Relaxed structures from a DFT study of these cases:
- C on O's site with added H near the interface of amorphous Al2O3 on amorphous InGa3Zn2O8
- C on O's site near the interface of amorphous Al2O3 on amorphous InGa3Zn2O8

They can include metastable forms and reference structures, such as a clean host or a free molecule. Learned potentials proposed many of the starting structures, and made any amorphous part.

A periodic cell (Al52CGa30HIn10O157Zn20, charge +7), relaxed in r2SCAN:
271
Lattice="11 0 0 0 11 0 0 0 25.3497" pbc="T T T"
Ga 8.217 3.838 0.213
O 7.761 9.399 0.23
O 0.25 9.885 0.293
In 2.443 3.868 0.412
O 5.414 7.129 0.415
Zn 7.155 0.263 0.564
Zn 3.564 0.722 0.719
Ga 5.481 5.227 0.929
Ga 9.515 9.143 0.887
O 8.793 5.455 1.048
Ga 3.4 7.27 0.979
O 5.849 3.255 1.216
O 3.619 5.409 1.194
In 10.862 6.173 1.196
O 1.485 7.683 1.204
O 2.99 2.33 1.734
O 8.938 2.867 1.656
Zn 10.882 2.878 1.705
O 0.347 1.015 1.761
Zn 1.487 9.62 1.835
O 3.233 10.322 1.991
O 9.005 10.497 2.181
O 6.272 0.439 2.304
O 9.798 7.783 2.262
O 0.573 4.518 2.44
Zn 8.161 6.531 2.571
Ga 6.19 2.209 2.657
O 5.997 5.59 2.742
O 3.948 7.844 2.759
O 7.131 8.107 2.938
Ga 10.323 0.338 3.117
Zn 8.679 3.981 3.146
Ga 5.599 7.313 3.425
Ga 2.949 2.021 3.493
O 0.422 9.793 3.543
In 7.351 10.073 3.483
Ga 3.961 9.95 3.584
O 4.744 2.645 3.897
Zn 4.747 4.681 3.859
Ga 10.607 8.09 3.867
O 7.411 2.667 3.99
Ga 1.158 4.86 4.134
O 0.881 6.787 4.066
O 8.749 5.517 4.197
Zn 2.767 7.17 4.253
O 10.265 1.691 4.426
O 3.024 0.468 4.506
O 5.526 9.79 4.533
O 1.823 2.933 4.629
O 3.068 5.246 4.614
Zn 1.575 10.062 5.013
O 8.646 10.792 4.981
O 3.117 8.898 5.064
Ga 8.498 1.698 5.192
O 5.318 7.154 5.286
Ga 5.687 2.647 5.537
O 5.961 4.447 5.631
O 10.062 8.279 5.589
Zn 0.557 1.836 5.808
O 6.78 1.29 6.023
O 0.682 4.855 5.977
Ga 4.779 8.805 6.013
In 7.919 5.259 6.089
In 2.601 3.976 6.415
Zn 10.983 6.734 6.434
Zn 3.114 0.781 6.54
O 8.783 3.073 6.532
Zn 5.012 5.833 6.692
In 9.208 9.73 6.717
O 1.315 10.811 6.74
O 4.258 2.423 6.834
O 4.628 10.544 7.045
Ga 6.442 0.001 7.221
Zn 10.354 4.199 7.213
O 1.5 7.673 7.185
O 9.451 5.905 7.309
O 7.222 9.359 7.317
O 1.47 2.451 7.41
O 3.514 5.197 7.793
O 6.619 5.946 7.826
O 4.598 8.137 7.829
Ga 1.239 9.328 7.861
O 9.305 0.415 8.017
Zn 2.928 7.074 8.242
In 8.466 2.274 8.514
Ga 4.804 2.107 8.642
O 10.495 9.18 8.569
O 6.488 1.259 8.665
In 6.551 7.92 8.813
Ga 4.23 9.924 8.809
O 10.293 3.393 9.016
Ga 0.937 2.594 9.193
O 2.475 9.456 9.232
O 3.716 0.807 9.264
Ga 6.434 4.937 9.391
O 5.025 3.688 9.51
O 7.829 3.865 9.697
Ga 10.055 10.834 9.681
Ga 3.486 4.65 9.774
O 0.584 0.92 9.938
O 8.277 7.479 9.869
Ga 10.02 7.922 9.931
O 5.713 9.682 9.921
O 1.886 3.851 10.14
O 3.121 6.481 10.062
Zn 2.252 0.167 10.35
Zn 6.74 0.369 10.442
O 5.88 6.377 10.413
O 10.873 6.364 10.401
O 8.693 0.959 10.546
In 9.549 4.714 10.601
H 3.084 9.246 11.085
O 10.072 9.448 11.067
In 1.612 5.861 11.516
Ga 4.396 6.733 11.615
Zn 7.487 6.98 11.602
O 3.075 9.961 11.755
O 3.775 4.936 11.909
O 5.703 0.869 11.961
Ga 9.404 1.698 12.064
O 10.28 3.281 12.07
O 8.271 5.289 12.145
Zn 5.175 10.003 12.239
O 5.542 8.013 12.419
O 2.807 7.356 12.48
O 10.81 0.505 12.617
Ga 9.803 9.147 12.908
O 8.263 8.14 12.994
Ga 2.144 8.947 13.105
O 0.439 5.433 13.207
O 0.42 8.247 13.291
C 0.754 0.809 13.42
Ga 6.363 1.722 13.427
O 8.264 1.389 13.502
O 6.318 3.573 13.457
Zn 4.39 4.18 13.545
Al 7.834 4.521 13.643
Al 10.87 3.835 13.738
O 1.538 10.872 13.803
O 0.898 2.011 13.865
Ga 6.682 8.363 13.902
O 6.245 10.139 14.027
Al 0.489 6.798 14.363
O 9.264 3.843 14.555
O 9.653 9.982 14.578
O 3.086 9.095 14.722
O 7.367 5.816 14.759
Ga 9.107 0.672 15.023
O 4.196 5.75 14.966
O 5.511 1.472 15.127
O 3.377 3.394 15.154
O 1.987 6.63 15.227
Al 3.648 7.473 15.307
O 5.652 7.662 15.3
O 0.841 4.009 15.373
O 10.182 7.106 15.487
Al 2.108 10.306 15.626
Al 6.114 10.882 15.603
Al 2.507 4.929 15.659
Al 5.811 5.816 15.712
Al 1.177 2.303 15.824
O 10.335 1.788 15.945
O 2.274 0.983 16.046
Al 8.56 6.485 15.964
Al 9.933 8.872 16.039
O 8.184 8.274 16.132
O 7.778 0.175 16.189
Al 4.68 2.711 16.157
O 0.603 9.542 16.189
Al 9.476 3.38 16.401
O 5.723 4.154 16.483
O 5.458 9.724 16.717
O 8.809 5 16.906
Al 6.571 8.278 16.862
O 7.885 2.682 17.029
O 3.844 7.596 17.135
O 6.726 6.392 17.212
O 2.759 10.105 17.407
Al 7.19 4.262 17.458
O 2.49 5.118 17.456
Al 7.798 1.079 17.729
O 4.252 1.95 17.683
O 1.43 2.538 17.712
Al 4.176 9.214 17.8
Al 2.623 1.036 17.937
Al 1.026 9.507 17.946
O 10.193 3.369 18.15
Al 2.729 6.725 18.22
O 10.168 9.024 18.224
O 1.37 7.83 18.327
Al 1.196 4.237 18.395
O 6.377 0.465 18.489
O 9.319 0.732 18.531
O 0.886 0.197 18.562
Al 10.833 1.743 18.576
O 0.104 5.609 18.563
O 6.824 8.492 18.591
Al 9.439 4.928 18.979
O 8.972 6.736 19.015
Al 7.228 6.765 18.998
Al 10.71 7.309 19.01
O 7.482 4.641 19.137
Al 5.04 1.434 19.303
Al 9.437 10.187 19.427
O 4.561 9.298 19.491
O 3.317 0.788 19.654
Al 6.327 9.89 19.708
O 3.468 6.635 19.815
O 1.899 4.166 20.079
O 5.975 6.303 20.134
O 5.951 2.743 20.198
O 0.44 1.879 20.251
O 7.976 10.189 20.329
Al 0.977 0.138 20.489
O 1.988 9.657 20.483
Al 6.141 4.536 20.553
O 9.8 4.646 20.701
O 0.105 7.387 20.73
O 5.556 0.306 20.752
Al 3.702 10.279 20.805
O 10.449 10.295 20.815
Al 2.937 5.379 20.902
Al 4.952 7.518 20.958
Al 1.291 2.972 21.276
O 6.259 8.74 21.309
O 4.375 4.476 21.438
Al 1.648 8.119 21.518
Al 6.607 1.624 21.551
Al 0.049 5.75 21.619
O 3.569 8.428 21.814
O 8.258 2.327 21.945
O 7.171 4.817 22.034
O 1.833 6.257 21.958
Al 7.634 9.616 21.975
Al 8.835 4.151 22.125
O 1.009 0.377 22.283
O 2.658 2.39 22.271
O 0.48 3.995 22.419
Al 10.619 10.179 22.631
O 3.839 10.902 22.58
Al 4.132 3.246 22.671
O 7.106 0.138 22.848
O 5.085 6.699 22.78
O 9.102 9.037 22.767
O 5.582 2.261 22.891
O 9.768 5.916 22.867
O 0.811 8.811 23.035
Al 2.439 0.805 23.103
Al 6.511 5.822 23.335
Al 4.176 8.08 23.447
Al 8.635 1.618 23.548
Al 5.375 10.94 23.497
Al 9.244 7.427 23.556
O 9.997 0.516 23.934
O 9.263 3.547 23.914
O 7.528 7.147 23.959
O 5.433 9.221 24.043
Al 0.015 3.969 24.083
O 4.038 3.443 24.433
O 2.893 8.016 24.628
O 6.521 4.62 24.709
O 2.115 0.551 24.775
Al 5.706 2.625 24.782
Al 1.054 8.368 24.77
O 7.507 1.994 24.893
O 5.214 0.833 25.037
O 0.892 5.169 25.022
O 10.261 7.703 24.99
Al 6.571 8.24 25.007
O 0.556 2.621 25.107
Al 0.399 0.755 25.272

A periodic cell (Al52CGa30HIn10O157Zn20, charge +5), relaxed in r2SCAN:
271
Lattice="11 0 0 0 11 0 0 0 25.3497" pbc="T T T"
O 7.763 9.394 0.227
Ga 8.256 3.937 0.266
O 0.247 9.927 0.315
In 2.449 3.934 0.453
O 5.506 7.166 0.605
Zn 7.353 0.319 0.666
Zn 3.569 0.769 0.779
Ga 9.511 9.163 0.899
Ga 5.485 5.238 0.984
Ga 3.427 7.33 0.985
O 8.841 5.531 1.093
O 5.767 3.249 1.227
O 3.63 5.47 1.193
In 10.896 6.242 1.209
O 1.498 7.756 1.189
O 8.98 2.901 1.611
Zn 10.92 2.925 1.733
O 0.336 1.05 1.791
O 2.958 2.37 1.76
Zn 1.439 9.666 1.91
O 3.183 10.38 2.041
O 8.936 10.604 2.112
O 6.216 0.446 2.278
O 0.702 4.57 2.329
O 9.792 7.843 2.275
Ga 6.052 2.209 2.677
Zn 8.194 6.503 2.688
O 3.925 7.884 2.749
O 6.004 5.587 2.8
Ga 10.23 0.44 3.138
O 7.167 8.094 3.062
Zn 8.721 3.857 3.219
Ga 5.567 7.344 3.386
Ga 2.83 2.089 3.53
In 7.29 10.087 3.472
O 0.324 9.88 3.591
Ga 3.886 10.101 3.662
O 4.654 2.672 3.937
O 7.323 2.66 3.928
O 0.906 6.853 3.91
Ga 10.595 8.129 3.902
Zn 4.768 4.712 3.953
Ga 1.211 4.953 4.055
O 10.059 1.951 4.25
O 8.784 5.42 4.252
Zn 2.768 7.255 4.275
O 2.928 0.568 4.566
O 1.73 3.078 4.575
O 5.476 9.877 4.555
O 3.077 5.328 4.661
O 8.678 10.826 4.892
O 3.022 9.008 5.036
Ga 8.368 1.694 5.136
Zn 1.472 10.228 5.069
O 5.188 7.226 5.242
Ga 5.517 2.626 5.616
O 9.888 8.151 5.563
O 5.984 4.393 5.688
Zn 10.899 2.909 5.798
O 0.511 4.846 5.82
O 6.689 1.288 5.999
Ga 4.665 8.879 6.007
In 8.032 5.131 6.174
In 2.464 4.065 6.437
O 8.857 3.027 6.466
Zn 10.874 6.6 6.471
Zn 5.008 5.87 6.613
In 9.13 9.715 6.649
Zn 2.779 0.92 6.71
O 4.096 2.468 6.881
O 1.207 10.739 6.854
O 1.397 7.643 7.031
O 4.492 10.594 7.057
Ga 6.298 0.02 7.232
O 1.251 2.511 7.297
O 7.141 9.4 7.313
O 9.398 5.95 7.502
O 6.613 6.011 7.729
O 3.519 5.264 7.751
O 4.462 8.176 7.788
O 9.236 0.435 7.928
Ga 1.121 9.23 7.86
Zn 2.824 7.108 8.151
In 8.395 2.296 8.411
O 10.318 9.114 8.436
O 6.365 1.321 8.627
Ga 4.654 2.136 8.701
In 6.361 7.95 8.801
Ga 4.077 9.958 8.832
Ga 0.829 2.431 9.066
O 3.514 0.821 9.232
Zn 9.573 5.09 9.163
O 2.358 9.34 9.237
Ga 6.331 4.989 9.26
O 4.96 3.725 9.531
O 7.839 4.021 9.486
O 10.256 3.249 9.576
Ga 9.929 10.92 9.611
Ga 3.515 4.935 9.785
O 2.252 6.304 9.805
Ga 9.643 7.977 9.755
O 0.548 0.806 9.921
O 7.953 7.351 9.949
O 5.628 9.72 9.879
O 2.226 3.38 9.951
O 5.2 6.353 9.977
Zn 6.747 0.318 10.354
O 8.58 1.096 10.398
O 10.344 6.421 10.426
Zn 2.157 10.918 10.473
H 2.687 2.786 10.56
O 9.726 9.518 10.857
In 1.144 6.146 11.443
In 9.177 2.775 11.455
O 3.579 5.216 11.737
Zn 8.225 6.459 11.744
Ga 4.705 6.709 11.775
O 5.902 0.971 11.917
O 3.265 10.223 11.864
O 8.492 4.557 12.214
O 6.37 6.949 12.433
Zn 5.04 10.33 12.364
O 3.678 2.419 12.642
Ga 10.106 9.27 12.646
O 0.755 10.349 12.592
C 2.443 2.475 12.814
O 0.727 7.911 12.822
Ga 2.3 9.051 12.863
Ga 1.091 1.059 13.004
O 10.626 2.265 13.002
O 3.657 7.665 12.967
O 8.724 7.975 13.037
O 0.183 5.422 13.126
O 1.898 3.559 13.234
Zn 4.278 4.287 13.249
Ga 6.192 1.921 13.395
O 6.103 3.737 13.566
O 8.068 2.076 13.652
Ga 6.938 8.132 13.712
Al 7.873 4.133 13.817
O 6.308 9.893 13.831
Al 0.023 3.84 13.87
Al 0.519 6.77 14.211
O 9.603 10.214 14.246
Ga 9.185 1.011 14.744
O 9.439 4.059 14.736
O 2.77 9.149 14.693
O 7.453 5.633 14.783
O 1.649 0.889 14.889
O 4.155 5.529 14.932
Al 3.644 7.448 14.877
O 2.005 6.528 15.046
O 5.451 1.351 15.084
O 5.652 7.521 15.132
O 10.249 7.236 15.312
Al 6.256 10.787 15.381
O 0.833 4.017 15.509
O 3.142 3.137 15.629
Al 5.814 5.681 15.582
Al 9.739 8.992 15.565
Al 1.869 10.307 15.582
Al 2.536 4.885 15.672
Al 8.724 6.395 15.786
O 10.402 1.869 15.918
Al 1.435 2.365 15.865
O 7.893 0.246 15.983
O 8.14 8.197 15.953
Al 4.71 2.597 16.213
O 0.314 9.675 16.194
Al 9.66 3.471 16.448
O 5.757 4.029 16.471
O 5.525 9.702 16.538
Al 6.494 8.147 16.717
O 3.71 7.737 16.905
O 8.918 5.109 17.025
O 8.04 2.768 17.055
O 2.795 10.498 17.129
O 6.622 6.303 17.181
Al 7.228 4.326 17.428
O 2.385 5.204 17.441
Al 4.109 9.349 17.525
Al 7.904 1.091 17.574
O 4.291 1.83 17.748
O 1.541 2.295 17.655
Al 0.679 9.541 17.928
Al 2.644 6.868 18.043
Al 2.684 1.012 18.21
O 10.448 3.445 18.164
O 1.308 7.978 18.281
O 6.499 0.477 18.409
Al 1.117 4.353 18.413
O 9.375 0.792 18.522
O 6.764 8.462 18.46
O 10.07 9.075 18.511
Al 10.925 1.729 18.565
O 0.074 5.754 18.649
O 0.93 0.12 18.672
Al 9.411 5.038 19.01
Al 7.172 6.757 18.955
O 7.471 4.676 19.133
Al 10.616 7.42 19.131
O 8.9 6.796 19.16
Al 5.168 1.44 19.307
O 4.48 9.324 19.302
O 3.408 6.704 19.633
Al 6.353 9.901 19.57
Al 9.415 10.326 19.557
O 3.337 0.854 19.817
O 1.904 4.185 20.033
O 5.885 6.322 20.08
O 0.529 1.892 20.241
O 6.014 2.731 20.231
O 7.927 10.213 20.342
Al 4.807 7.707 20.481
Al 0.995 0.15 20.608
Al 6.124 4.562 20.562
O 2.05 9.712 20.647
O 5.546 0.263 20.658
O 9.807 4.649 20.701
Al 2.96 5.442 20.789
O 0.099 7.457 20.814
Al 3.771 10.358 20.833
O 10.419 10.424 20.936
O 6.182 8.723 21.144
Al 1.346 3.004 21.283
O 4.361 4.504 21.344
Al 6.604 1.602 21.636
Al 0.066 5.77 21.628
Al 1.661 8.153 21.577
O 3.638 8.288 21.763
O 1.86 6.265 21.89
O 8.277 2.32 22.005
O 7.179 4.848 22.029
Al 7.526 9.582 21.956
Al 8.837 4.176 22.126
O 2.707 2.438 22.291
O 1.014 0.459 22.377
O 0.498 4.019 22.408
O 3.864 10.899 22.604
Al 4.151 3.365 22.697
Al 10.588 10.236 22.723
O 6.946 0.085 22.796
O 9.039 9.065 22.763
O 5.615 2.404 22.898
O 9.776 5.937 22.861
Al 2.487 0.856 23.149
O 0.807 8.861 23.07
O 4.987 6.402 23.207
Al 6.546 5.768 23.415
Al 4.206 7.912 23.411
Al 8.732 1.763 23.639
Al 9.25 7.457 23.556
Al 5.342 10.824 23.602
O 9.292 3.588 23.931
O 9.992 0.553 23.997
O 7.55 7.13 23.967
O 5.449 9.1 24.004
Al 0.058 4.008 24.087
O 4.04 3.486 24.459
O 2.919 8.045 24.607
O 2.14 0.574 24.811
Al 5.704 2.613 24.799
O 6.621 4.601 24.797
Al 1.083 8.423 24.802
O 7.513 1.972 24.911
O 5.165 0.844 25.024
O 0.909 5.234 24.99
O 10.272 7.747 24.982
Al 6.591 8.201 25.041
O 0.576 2.654 25.103
Al 0.431 0.793 25.317

A periodic cell (Al52CGa30HIn10O157Zn20, charge +7), relaxed in r2SCAN:
271
Lattice="11 0 0 0 11 0 0 0 25.3497" pbc="T T T"
O 7.746 9.397 0.243
Ga 8.238 3.923 0.273
O 0.231 9.929 0.322
In 2.442 3.945 0.465
O 5.484 7.165 0.611
Zn 7.335 0.328 0.674
Zn 3.561 0.771 0.791
Ga 9.498 9.171 0.902
Ga 5.472 5.244 1.002
Ga 3.413 7.333 1.013
O 8.822 5.52 1.102
O 5.755 3.262 1.24
O 3.616 5.473 1.239
In 10.876 6.24 1.207
O 1.486 7.758 1.215
O 8.969 2.893 1.626
Zn 10.908 2.936 1.731
O 0.332 1.06 1.797
O 2.941 2.374 1.764
Zn 1.427 9.676 1.91
O 3.168 10.389 2.061
O 8.91 10.609 2.119
O 6.189 0.452 2.287
O 0.678 4.582 2.346
O 9.768 7.843 2.276
Ga 6.024 2.214 2.683
Zn 8.168 6.521 2.667
O 5.975 5.59 2.828
O 3.915 7.898 2.789
Ga 10.21 0.45 3.119
O 7.143 8.088 3.117
Zn 8.681 3.884 3.2
Ga 5.547 7.333 3.444
Ga 2.793 2.085 3.527
In 7.252 10.088 3.467
O 0.29 9.885 3.576
Ga 3.863 10.081 3.679
O 4.616 2.671 3.935
O 7.283 2.69 3.944
Zn 4.706 4.707 3.935
Ga 10.572 8.135 3.895
O 0.877 6.852 3.966
Ga 1.176 4.954 4.073
O 8.763 5.441 4.239
O 10.036 1.926 4.27
Zn 2.739 7.258 4.288
O 2.897 0.567 4.575
O 1.706 3.082 4.585
O 5.445 9.888 4.599
O 3.05 5.335 4.718
O 8.598 10.831 4.91
Zn 1.427 10.244 5.044
Ga 8.337 1.707 5.127
O 2.974 9.005 5.08
O 5.152 7.229 5.301
Ga 5.482 2.64 5.602
O 9.935 8.191 5.585
O 5.905 4.414 5.699
Zn 10.886 2.899 5.776
O 0.476 4.833 5.847
O 6.668 1.33 6.035
Ga 4.616 8.882 6.036
In 7.964 5.143 6.126
O 8.818 3.058 6.458
In 2.434 4.089 6.46
Zn 10.842 6.594 6.455
In 9.101 9.733 6.633
Zn 2.74 0.927 6.659
Zn 4.925 5.861 6.657
O 1.172 10.737 6.838
O 4.057 2.477 6.876
O 4.467 10.6 7.093
Ga 6.279 0.007 7.197
O 1.354 7.547 7.207
O 1.26 2.5 7.3
O 7.13 9.4 7.378
O 9.308 6.005 7.464
O 6.572 5.964 7.733
O 4.457 8.194 7.845
Ga 1.088 9.224 7.82
O 9.207 0.452 7.909
O 3.403 5.299 7.878
Zn 2.817 7.181 8.339
In 8.335 2.284 8.364
O 10.285 9.163 8.424
O 6.332 1.282 8.633
Ga 4.618 2.084 8.666
In 6.346 7.921 8.794
Ga 4.062 9.974 8.87
Ga 0.763 2.438 9.031
Zn 9.561 5.048 9.041
Ga 6.314 4.925 9.243
O 2.326 9.336 9.212
O 3.487 0.812 9.284
O 10.169 3.226 9.497
O 4.93 3.665 9.505
O 7.807 3.968 9.59
Ga 9.892 10.914 9.588
Ga 9.627 7.969 9.68
Ga 3.534 4.886 9.803
O 0.494 0.832 9.918
O 1.904 3.763 9.946
O 7.951 7.322 9.938
O 5.268 6.304 9.977
O 5.573 9.693 10.024
O 10.483 6.427 10.157
O 2.732 6.645 10.258
Zn 6.717 0.364 10.369
O 8.549 1.082 10.396
Zn 2.071 10.872 10.447
O 9.69 9.476 10.839
H 1.943 3.453 10.858
In 9.091 2.825 11.369
In 1.082 6.266 11.362
Ga 4.398 6.729 11.591
Zn 7.982 6.474 11.674
O 3.702 4.928 11.801
O 5.784 1.042 11.916
O 2.361 1.86 11.879
O 3.222 10.216 11.866
O 8.669 4.674 12.241
Zn 5.075 10.241 12.158
C 3.272 2.178 12.539
O 6.108 6.71 12.519
O 0.674 10.361 12.511
Ga 9.988 9.181 12.627
O 10.908 2.541 12.755
O 0.638 7.937 12.853
Ga 2.266 9.057 12.863
O 3.541 7.609 12.968
O 8.543 7.932 12.972
Ga 0.731 0.99 13.141
O 0.381 5.394 13.098
Zn 4.923 4.759 13.211
O 4.069 2.533 13.275
O 8.301 1.716 13.422
Ga 6.442 1.831 13.395
O 6.406 3.663 13.59
Ga 6.786 8.042 13.668
Al 7.958 4.427 13.819
O 6.244 9.853 13.769
Al 10.875 3.923 13.856
Al 0.566 6.76 14.23
O 9.662 10.088 14.273
O 1.714 0.918 14.75
O 2.775 9.169 14.678
Ga 9.133 0.836 14.811
O 9.384 3.999 14.766
O 7.478 5.791 14.831
Al 3.647 7.484 14.906
O 4.246 5.569 14.955
O 5.593 1.379 15.093
O 2.048 6.534 15.071
O 1.008 3.95 15.211
O 5.669 7.583 15.191
O 10.252 7.171 15.32
Al 6.225 10.739 15.336
O 3.238 3.144 15.642
Al 2.625 4.888 15.642
Al 9.822 8.938 15.639
Al 1.915 10.334 15.585
Al 5.85 5.776 15.726
O 10.389 1.83 15.798
Al 1.569 2.382 15.802
O 7.867 0.148 16.01
Al 8.693 6.462 15.976
O 8.233 8.244 16.107
Al 4.806 2.603 16.234
O 0.374 9.696 16.212
Al 9.589 3.355 16.477
O 5.804 4.082 16.505
O 5.53 9.723 16.56
Al 6.565 8.239 16.781
O 3.712 7.745 16.911
O 8.889 5.024 17.042
O 8.008 2.674 17.082
O 2.858 10.539 17.095
O 6.7 6.388 17.22
O 2.36 5.187 17.406
Al 7.247 4.236 17.508
Al 7.888 0.998 17.613
O 1.565 2.229 17.564
Al 4.126 9.351 17.561
O 4.342 1.854 17.759
Al 2.655 6.852 18.046
Al 0.705 9.531 17.96
O 10.497 3.39 18.092
Al 2.73 1.02 18.205
O 1.315 7.955 18.272
Al 1.105 4.366 18.426
O 6.486 0.444 18.454
O 9.406 0.746 18.495
O 6.782 8.507 18.519
O 10.089 9.065 18.509
Al 10.966 1.684 18.55
O 0.038 5.74 18.615
O 0.978 0.106 18.675
Al 9.388 5.05 19.045
Al 7.173 6.803 19.008
O 8.902 6.806 19.142
Al 10.631 7.411 19.138
O 7.483 4.664 19.174
Al 5.172 1.438 19.347
O 4.479 9.319 19.329
O 3.412 6.689 19.633
Al 6.349 9.912 19.638
Al 9.419 10.3 19.579
O 3.366 0.853 19.812
O 1.893 4.191 20.031
O 5.885 6.322 20.093
O 0.554 1.891 20.217
O 6.025 2.732 20.245
O 7.937 10.23 20.383
Al 4.808 7.701 20.525
Al 1.004 0.148 20.622
Al 6.115 4.559 20.601
O 2.053 9.711 20.65
O 5.547 0.266 20.702
O 9.816 4.643 20.705
Al 2.958 5.44 20.803
O 0.111 7.443 20.813
Al 3.769 10.354 20.863
O 10.437 10.41 20.939
O 6.191 8.723 21.173
Al 1.34 3 21.293
O 4.356 4.499 21.349
Al 1.663 8.156 21.597
Al 6.609 1.608 21.669
Al 0.074 5.767 21.655
O 3.632 8.297 21.781
O 1.865 6.264 21.907
O 8.279 2.325 22.018
O 7.182 4.856 22.045
Al 7.53 9.59 21.999
Al 8.839 4.183 22.146
O 2.704 2.442 22.293
O 1.01 0.476 22.38
O 0.494 4.019 22.416
O 3.855 10.904 22.622
Al 4.142 3.371 22.713
Al 10.589 10.24 22.738
O 6.946 0.093 22.831
O 9.047 9.066 22.78
O 5.61 2.417 22.912
O 9.764 5.939 22.86
O 0.809 8.866 23.08
Al 2.481 0.864 23.166
O 4.987 6.414 23.181
Al 6.54 5.774 23.431
Al 4.197 7.914 23.436
Al 9.242 7.455 23.571
Al 5.333 10.83 23.625
Al 8.729 1.766 23.654
O 9.29 3.593 23.944
O 9.991 0.557 24.004
O 7.542 7.137 23.982
O 5.437 9.105 24.02
Al 0.056 4.003 24.099
O 4.028 3.499 24.471
O 2.907 8.036 24.628
O 2.132 0.568 24.823
Al 5.694 2.629 24.811
O 6.604 4.606 24.808
Al 1.076 8.421 24.817
O 7.507 1.988 24.925
O 5.159 0.858 25.04
O 0.902 5.236 24.997
O 10.269 7.743 24.991
O 0.574 2.654 25.112
Al 6.577 8.204 25.057
Al 0.424 0.797 25.325
